Calculated properties

* a free-standing (001) film of 7 cation layers cut from monoclinic (P21/c) ZrO2, bare: r2SCAN+rVV10 (remark: not checked against measurements) mean bond length of O bound to 2 cations (at the surface) 2.04 Å, mean Bader charge of O bound to 2 cations (at the surface) -1.28 e, mean bond length of O bound to 3 cations (at the surface) 2.07 Å, mean Bader charge of O bound to 3 cations (at the surface) -1.29 e, mean bond length of O bound to 4 cations (at the surface) 2.26 Å, mean Bader charge of O bound to 4 cations (at the surface) -1.38 e